NbRuB (space group P-62m), under uniaxial strain of -1.5% in the [11-20] direction
functional: PET-OMat-S (machine-learned potential)
cell volume per atom: 12.4 Å^3/atom

Mn$_2$PdZn (space group P4/mmm), +1% biaxial strain in (001), no Poisson relaxation
functional: PET-OMat-S (machine-learned potential)
strain energy: 2.008 meV atom⁻¹
average of the two in-plane principal stresses (tension taken as positive): 2.115 GPa